DFT results

Formula	System	Method	Shortest S-O distance (center to ligand) [Å]	Longest S-O distance (center to ligand) [Å]	O-S-O angle [degrees]
gaseous S(OH)(OiPr)	name: hydroxo(isopropoxo)sulfur	ωB97X-D3(BJ)	1.620	1.644	103